Computed values

| formula | system | functional | remark | Hf 4f7/2 CLS relative to the substrate component [eV] |
|---|---|---|---|---|
| bare monoclinic HfO2(001) | surface Hf atom (bonded to 6 O, and to Cl of the adsorbate; 1.2 Å below the adsorbate-free surface's top heavy atom; one of 2 alike) beside reacted BCl3 (split into BCl2 (on Hf and O) and Cl (on Hf)), coverage 0.95 per nm² | HSE06 ΔSCF on r²SCAN+rVV10 geometries | its lab check passed, but had no case like this; the surface is metastable, as it has a lower form; other products may be lower; less sure for a transition metal in a compound | 0.09 |